LaRh<sub>3</sub>P (space group P4mm, no. 99) (spin-orbit: if heavy) was studied in isotropic Eliashberg theory in r2SCAN, where its T<sub>c</sub> from the isotropic Eliashberg equations using r2SCAN with any SOC correction applied equals 0.4 K. LaRh<sub>3</sub>B<sub>2</sub> (space group P6/mmm, no. 191) (spin-orbit: if heavy) was studied in isotropic Eliashberg theory in r2SCAN, where its T<sub>c</sub> from the isotropic Eliashberg equations using r2SCAN with any SOC correction applied equals 6.1 K. Y4ZrRh5 (space group P4/mmm) was studied in isotropic Eliashberg theory in r2SCAN, where its T<sub>c</sub> from the isotropic Eliashberg equations using r2SCAN with any SOC correction applied equals 0.0 K. Ti<sub>3</sub>AlC<sub>2</sub> (space group P6<sub>3</sub>/mmc, no. 194) was studied in isotropic Eliashberg theory in r2SCAN, where its T<sub>c</sub> from the isotropic Eliashberg equations using r2SCAN with any SOC correction applied equals 0.0 K. Within isotropic Eliashberg theory in r2SCAN, Ti<sub>2</sub>GaGe<sub>3</sub> (space group Amm2, no. 38) is found to have a T<sub>c</sub> from the isotropic Eliashberg equations using r2SCAN with any SOC correction applied of 0.0 K. Within isotropic Eliashberg theory in r2SCAN, TiVC2 (space group R-3m) is found to have a T<sub>c</sub> from the isotropic Eliashberg equations using r2SCAN with any SOC correction applied of 4.8 K. MgRh<sub>3</sub>H (space group Pm-3m, no. 221) was studied in isotropic Eliashberg theory in r2SCAN, where its T<sub>c</sub> from the isotropic Eliashberg equations using r2SCAN with any SOC correction applied equals 0.0 K. Dy3CS2 (space group C2/m) (spin-orbit: if heavy) was studied in isotropic Eliashberg theory in r2SCAN, where its T<sub>c</sub> from the isotropic Eliashberg equations using r2SCAN with any SOC correction applied equals 0.0 K. C40 NbSi<sub>2</sub> (space group P6<sub>2</sub>22, no. 180) was studied in isotropic Eliashberg theory in r2SCAN, where its T<sub>c</sub> from the isotropic Eliashberg equations using r2SCAN with any SOC correction applied equals 0.2 K. Nb3B4 (space group Immm) was studied in isotropic Eliashberg theory in r2SCAN, where its T<sub>c</sub> from the isotropic Eliashberg equations using r2SCAN with any SOC correction applied equals 0.2 K. Cu<sub>2</sub>Ag<sub>7</sub> (space group I4/mmm, no. 139) was studied in isotropic Eliashberg theory in r2SCAN, where its T<sub>c</sub> from the isotropic Eliashberg equations using r2SCAN with any SOC correction applied equals 0.0 K. Within isotropic Eliashberg theory in r2SCAN, Ni2B (space group I4/mcm) is found to have a T<sub>c</sub> from the isotropic Eliashberg equations using r2SCAN with any SOC correction applied of 0.0 K. Within isotropic Eliashberg theory in r2SCAN, SrLa<sub>5</sub>In<sub>6</sub> (space group Immm, no. 71) is found to have a T<sub>c</sub> from the isotropic Eliashberg equations using r2SCAN with any SOC correction applied of 0.2 K. TiMo<sub>2</sub>B<sub>2</sub> (space group P4/mbm, no. 127) was studied in isotropic Eliashberg theory in r2SCAN, where its T<sub>c</sub> from the isotropic Eliashberg equations using r2SCAN with any SOC correction applied equals 0.0 K. Sc5AsSe4 (space group Immm) was studied in isotropic Eliashberg theory in r2SCAN, where its T<sub>c</sub> from the isotropic Eliashberg equations using r2SCAN with any SOC correction applied equals 3.1 K. Within isotropic Eliashberg theory in r2SCAN, Sc<sub>2</sub>RhAl (space group Fm-3m, no. 225) (spin-orbit: if heavy) is found to have a T<sub>c</sub> from the isotropic Eliashberg equations using r2SCAN with any SOC correction applied of 0.1 K. Within isotropic Eliashberg theory in r2SCAN, TbPdCu<sub>4</sub> (space group F-43m, no. 216) is found to have a T<sub>c</sub> from the isotropic Eliashberg equations using r2SCAN with any SOC correction applied of 0.1 K. Nb<sub>2</sub>CS MAX phase was studied in isotropic Eliashberg theory in r2SCAN, where its T<sub>c</sub> from the isotropic Eliashberg equations using r2SCAN with any SOC correction applied equals 11.3 K. Dy<sub>2</sub>BC (space group C2/m, no. 12) was studied in isotropic Eliashberg theory in r2SCAN, where its T<sub>c</sub> from the isotropic Eliashberg equations using r2SCAN with any SOC correction applied equals 0.2 K. Within isotropic Eliashberg theory in r2SCAN, LaMg4Cu (space group P-62m) is found to have a T<sub>c</sub> from the isotropic Eliashberg equations using r2SCAN with any SOC correction applied of 0.0 K. Ru<sub>2</sub>VGa (space group Fm-3m, no. 225) was studied in isotropic Eliashberg theory in r2SCAN, where its T<sub>c</sub> from the isotropic Eliashberg equations using r2SCAN with any SOC correction applied equals 0.0 K. Ti<sub>3</sub>ON<sub>3</sub> (space group I-43m, no. 217) was studied in isotropic Eliashberg theory in r2SCAN, where its T<sub>c</sub> from the isotropic Eliashberg equations using r2SCAN with any SOC correction applied equals 4.1 K. Zr2B3 (space group Cmcm) was studied in isotropic Eliashberg theory in r2SCAN, where its T<sub>c</sub> from the isotropic Eliashberg equations using r2SCAN with any SOC correction applied equals 0.0 K. V<sub>2</sub>C (space group P-3m1, no. 164) was studied in isotropic Eliashberg theory in r2SCAN, where its T<sub>c</sub> from the isotropic Eliashberg equations using r2SCAN with any SOC correction applied equals 0.0 K. In<sub>2</sub>S (space group R-3m, no. 166) was studied in isotropic Eliashberg theory in r2SCAN, where its T<sub>c</sub> from the isotropic Eliashberg equations using r2SCAN with any SOC correction applied equals 5.3 K. Within isotropic Eliashberg theory in r2SCAN, Pd<sub>7</sub>Ga (space group Fm-3m, no. 225) is found to have a T<sub>c</sub> from the isotropic Eliashberg equations using r2SCAN with any SOC correction applied of 0.0 K.